Computed values

Task: estimate the DFT-r2SCAN result for a Ni interstitial defect (Ni$_{\mathrm{i}}$) in MoP (space group P$\bar{6}$m2) (remark: not checked against measurements).
Answer: Ni defect formation energy (reference: elemental bulk Ni) 2.10 eV

Task: estimate the PBEsol on r2SCAN geometries result for Nb replacing Si (Nb$_{\mathrm{Si}}$) in MoSi$_{2}$ (space group I4/mmm) (remark: not checked against measurements; may not be converged with the cell's size).
Answer: solution energy of Nb relative to bulk Nb and bulk Si 2.70 eV

Task: estimate the RPBE on r2SCAN geometries result for a Be interstitial defect (Be$_{\mathrm{i}}$) in WSi$_{2}$ (space group I4/mmm) (remark: not checked against measurements; may not be converged with the cell's size).
Answer: Be defect formation energy (reference: elemental bulk Be) 2.41 eV

Task: estimate the HSE06 on r2SCAN geometries result for an extra Cs atom in amorphous La2O3 (charge +1, Fermi level at mid-gap, mean over cells' lowest sites) (remark: not checked against measurements; a learned potential made the glass; the glass settled further in some cells; this method may prefer other sites).
Answer: solution energy referenced to the isolated Cs atom -1.13 eV

Q: What does r2SCAN+rVV10 give for one H2O molecule in amorphous Nb2O5 (at one cell's lowest site, centred 1.66 Å from the nearest atom of the undisturbed glass, closest contact H to O 1.54 Å) (remark: not checked against measurements; a learned potential made the glass; bonds of the glass change; for the intact gas, which may also react with the glass; counted from a lower form of the glass)?
A: The E$_{sol}$ (vs. free gas, < 0 if bound) is -1.14 eV and the solution-energy zero-point correction ΔE$_{ZPE}$ is 0.11 eV.

Q: What does PBEsol on r2SCAN geometries give for Sb replacing Al (Sb$_{\mathrm{Al}}$) in Ru$_{2}$Al$_{3}$ (space group I4/mmm) (lowest of the nonequivalent sites, elemental-reference or zero-vacancy-energy bounds for the rich limits, equilibrium with other compounds disregarded) (remark: not checked against measurements)?
A: The defect formation energy of dissolved Sb, Ru-rich chemical potentials, bulk Sb reference is -0.08 eV and the defect formation energy of dissolved Sb, Al-rich chemical potentials, bulk Sb reference is 1.04 eV.

Q: What does PBEsol on r2SCAN geometries give for Sb replacing Mo (Sb$_{\mathrm{Mo}}$) in Mo$_{3}$Si (space group Pm$\bar{3}$n) (remark: not checked against measurements)?
A: The solution energy of Sb relative to bulk Sb and bulk Mo is 3.43 eV.

Task: estimate the PBEsol on r2SCAN geometries result for Cd on Nb's site in NbSi2 (space group P6222) (rich limits set by the pure elements or spontaneous vacancies, ignoring other compounds) (remark: not checked against measurements).
Answer: defect formation energy of dissolved Cd, Nb-rich chemical potentials, bulk Cd reference 4.25 eV and defect formation energy of dissolved Cd, Si-rich chemical potentials, bulk Cd reference 2.28 eV

Task: estimate the PBEsol on r2SCAN geometries result for interstitial Sb in V2AlC (space group P63/mmc) (remark: not checked against measurements; it pushes an atom of Al off its site).
Answer: Sb defect formation energy (reference: elemental bulk Sb) 4.17 eV

Task: estimate the r2SCAN+rVV10 on rescaled r2SCAN geometries result for F at a vacancy trap on the N sublattice of Ta$_{4}$N$_{3}$ (space group I4/mmm) (energetically preferred N site, F adjacent to 5 Ta and 4 N, includes forming the vacancy, F$_{2}$ gas as the fluorine source, removed atom going to pure nitrogen) (remark: not checked against measurements).
Answer: E$_{sol}$ (no ZPE) 0.90 eV and ZPE-corrected solution energy (ZPE from r2SCAN) 0.93 eV

Q: What does DFT-r2SCAN give for interstitial Sb in WN (space group Pm-3m) (remark: not checked against measurements; it pushes an atom of W off its site)?
A: The Sb defect formation energy (reference: elemental bulk Sb) is 5.82 eV.

Q: What does RPBE on r2SCAN geometries give for interstitial Re in amorphous W$_{39}$Si$_{23}$N$_{38}$ (relaxation started from the biggest holes in the network, averaged over sites) (remark: not checked against measurements; a learned potential made the glass; the glass settled further at some sites)?
A: The solution energy with respect to elemental bulk Re is 0.94 eV.

Task: estimate the PBEsol on r2SCAN geometries result for Os replacing Zr (Os$_{\mathrm{Zr}}$) in ZrC (space group Fm$\bar{3}$m) (element-rich limits at μ$_{i}$ = μ$_{i}$(pure element) or where a vacancy formation energy reaches zero, other compounds neglected) (remark: not checked against measurements).
Answer: defect formation energy of dissolved Os, Zr-rich chemical potentials, bulk Os reference 3.30 eV and defect formation energy of dissolved Os, C-rich chemical potentials, bulk Os reference 2.34 eV

Task: estimate the DFT-r2SCAN result for Sn on Si's site in Ni3Si (space group Pm-3m) (rich limits set by the pure elements or spontaneous vacancies, ignoring other compounds) (remark: not checked against measurements).
Answer: defect formation energy of dissolved Sn, Ni-rich chemical potentials, bulk Sn reference -0.14 eV and defect formation energy of dissolved Sn, Si-rich chemical potentials, bulk Sn reference 1.60 eV

Q: What does HSE06 on r2SCAN geometries give for an isolated Ir atom dissolved interstitially in an amorphous Si-rich SiN:H dielectric (H atomic fraction 13%) (q = +1, E$_{F}$ = E$_{g}$/2 above the VBM, average of the lowest-energy sites of all cells) (remark: not checked against measurements; the glass is a bond-switching model; the glass settled further in some cells)?
A: The solution energy referenced to the isolated Ir atom is -5.95 eV.

Task: estimate the HSE06 on r2SCAN geometries result for interstitial Ru in amorphous La$_{2}$Hf$_{2}$O$_{7}$ (q = +4, E$_{F}$ = E$_{g}$/2 above the VBM, average of the lowest-energy sites of all cells) (remark: not checked against measurements; a learned potential made the glass).
Answer: solution energy referenced to the isolated Ru atom -2.04 eV

Q: What does optB86b-vdW on r2SCAN geometries give for Ir replacing Ti (Ir$_{\mathrm{Ti}}$) in Ti$_{2}$AlC (space group P6$_{3}$/mmc) (remark: not checked against measurements)?
A: The solution energy of Ir relative to bulk Ir and bulk Ti is 1.15 eV.

Q: What does HSE06 on r2SCAN geometries give for interstitial Ni in amorphous LaAlO$_{3}$ (total cell charge 0, mean over cells of the lowest-energy site) (remark: not checked against measurements; a learned potential made the glass)?
A: The solution energy referenced to the isolated Ni atom is -1.88 eV.

Task: estimate the optB86b-vdW on r2SCAN geometries result for In replacing Hf (In$_{\mathrm{Hf}}$) in HfC (space group Fm$\bar{3}$m) (element-rich limits at μ$_{i}$ = μ$_{i}$(pure element) or where a vacancy formation energy reaches zero, other compounds neglected) (remark: not checked against measurements).
Answer: defect formation energy of dissolved In, Hf-rich chemical potentials, bulk In reference 5.67 eV and defect formation energy of dissolved In, C-rich chemical potentials, bulk In reference 4.25 eV

Q: What does RPBE on r2SCAN geometries give for Pt replacing Ti (Pt$_{\mathrm{Ti}}$) in Ti$_{2}$CN (space group I4$_{1}$/amd) (alloy with ordered site occupancies) (remark: not checked against measurements)?
A: The solution energy of Pt relative to bulk Pt and bulk Ti is 6.27 eV.

Q: What does RPBE on r2SCAN geometries give for Bi replacing Ti (Bi$_{\mathrm{Ti}}$) in Ti$_{2}$N (space group P4$_{2}$/mnm) (element-rich limits at μ$_{i}$ = μ$_{i}$(pure element) or where a vacancy formation energy reaches zero, other compounds neglected) (remark: not checked against measurements)?
A: The defect formation energy of dissolved Bi, Ti-rich chemical potentials, bulk Bi reference is 5.27 eV and the defect formation energy of dissolved Bi, N-rich chemical potentials, bulk Bi reference is 3.49 eV.

Task: estimate the optB86b-vdW on r2SCAN geometries result for a Mg interstitial defect (Mg$_{\mathrm{i}}$) in TiSi$_{2}$ (space group Cmcm) (remark: not checked against measurements; it pushes an atom of Si off its site).
Answer: Mg defect formation energy (reference: elemental bulk Mg) 4.77 eV

Task: estimate the RPBE on r2SCAN geometries result for an extra Be atom in amorphous MoN (relaxed from the largest voids, mean over sites) (remark: not checked against measurements; a learned potential made the glass; an estimate, as the glass settled further at some sites).
Answer: solution energy with respect to elemental bulk Be -0.45 eV

Q: What does RPBE on r2SCAN geometries give for Ga replacing Al (Ga$_{\mathrm{Al}}$) in OsAl (space group Pm$\bar{3}$m) (element-rich limits at μ$_{i}$ = μ$_{i}$(pure element) or where a vacancy formation energy reaches zero, other compounds neglected) (remark: not checked against measurements)?
A: The defect formation energy of dissolved Ga, Os-rich chemical potentials, bulk Ga reference is 0.26 eV and the defect formation energy of dissolved Ga, Al-rich chemical potentials, bulk Ga reference is 0.98 eV.